crystal	symmetry	system	theory	remark	result
FeNi5Al	No. 123	-	DFT (r2SCAN)	not the ground state; doubtful	Hill shear modulus 60.84 GPa; E_Hill 162.5 GPa; c11 289.2 GPa; c12 72.39 GPa; c13 146.7 GPa; c33 179.5 GPa
SnAt2	P63mc	-	DFT (LDA)	-	electron effective mass 0.18 m0
Mg2ZrPbO6	No. 146	-	DFT (PBEsol)	-	volume per atom 11.8 Å^3/atom
RbMg4PAs2	No. 123	using the CsMg4PAs2 cell parameters	DFT (r2SCAN)	-	compression modulus 26 GPa
ordered Hf0.5Zr0.5SiO4	No. 6	-	SevenNet-l3i5 (machine-learned potential)	-	volume per atom 11.0 Å^3/atom
ordered PuIn0.5Ga0.5	No. 123	-	BEEF-vdW	-	volume per atom 24.8 Å^3/atom
CdSiCl6	R-3	-	PET-MAD-S 1.6 (machine-learned potential)	-	c44 19.61 GPa; isotropic Poisson ratio (VRH) 0.267; speed of sound (longitudinal, polycrystalline) 4.252 km s⁻¹; isotropic aggregate VS 2.397 km s⁻¹; Debye temperature from elastic wave velocities 282.9 K
VPtGa	No. 63	-4.5% uniaxial strain parallel to [010]	hybrid DFT (HSE06)	-	calculated Eg 0.00 eV
Co3Al2B2	No. 65	-	DFT (LDA)	-	DOS near EF (about ±0.2 eV) 0.647 states/eV per atom
MnAg3	No. 129	-	MS-B86bl	-	magnetic moment 0.96 μB per atom
Ba2CoPtN	No. 123	-	PBEsol+DMFT	not the ground state	calculated Eg 0.00 eV
SnGe2Si13	P-42m	-	DFT (r2SCAN)	-	Hill shear modulus 63.35 GPa; E_Hill 153.6 GPa; c11 153.7 GPa; c12 57.06 GPa; c13 56.69 GPa
BaTaIrO6	No. 149	-	DFT (PBEsol)	-	compression modulus 96 GPa
MnZnS2	No. 156	alternating spin-up and spin-down (10-10) planes	DFT (LDA)	-	maximum site-projected spin moment 3.917 Bohr magnetons
HfSn2S6	-	sheet, +2.4% biaxial strain in its plane	PET-OMat-S (machine-learned potential)	-	strain energy Es 11.00 meV atom⁻¹; mean in-plane stress (σxx + σyy)/2 (negative in compression) 1.775 N/m
HfNi4Au	No. 216	-	hybrid DFT (HSE06)	-	calculated Eg 0.00 eV